Computed values

- Ba3CrN3 [#176]: r2SCAN vibrational free energy (50 K) 48 meV/atom, vibrational free energy (100 K) 44 meV/atom, vibrational free energy (200 K) 26 meV/atom, vibrational free energy (298 K) -2 meV/atom, vibrational free energy (600 K) -126 meV/atom, vibrational free energy (1000 K) -347 meV/atom